Calculated properties

According to PBE, a sheet of WMoS4 has a calculated band gap of 1.70 eV. At the PBEsol level, SnWO$_5$ (tin tungsten oxide) (space group #107) shows a calculated band gap of 1.94 eV.